DFT results

At the r²SCAN+rVV10 level, Mn5Be2CN in Pmm2 shows a largest atomic moment of 3.76 μB, a magnetisation of 0.42 T and a size of the spin polarisation at Fermi level of 7 %.
At the r2SCAN meta-GGA level, hexagonal S3 Se3 U2 Zr1 in No. 189 shows a largest atomic moment of 1.92 μB, a magnetisation of 0.25 T, a size of the spin polarisation at Fermi level of 79 % and a lead of parallel spins over the best other order of 2 meV per magnetic atom.